PBEsol run on tetragonal V3Mo5 (space group P4/mmm), -0.5% (001) biaxial strain (remark: without LO-TO splitting) finished: highest-frequency Γ mode without LO–TO splitting = 308 cm^-1